First-principles data

Q: What does DFT (PBEsol) give for a neutral Al-on-Hf antisite (site 2 of 5) in Hf12ZrAl3 (P4/mmm) (32-atom cell)?
A: The density of states within about 0.4 eV of the Fermi energy is 0.975 states/eV per atom.

Q: What does DFT (PBEsol) give for a neutral H interstitial in Ba6AgN (R-3) (32-atom cell)?
A: The density of states within about 0.4 eV of the Fermi energy is 1.100 states/eV per atom.

Q: What does MS-PBEl give for a neutral Sr vacancy in Sr2MgIr4Sb3 (P-4m2) (30-atom cell)?
A: The density of states within about 0.4 eV of the Fermi energy is 0.504 states/eV per atom.

Q: What does r2SCAN+rVV10 give for the V_{Fe}⁰ defect (site 2 of 3) in Fe3Co intermetallic (#129) (32-site supercell)?
A: The density of states within about 0.4 eV of the Fermi energy is 0.483 states/eV per atom, the spin polarisation near the Fermi level is -47.05 %, the total spin moment per cell is 76.81 μB and the max. atomic spin moment m_s is 3.006 μB.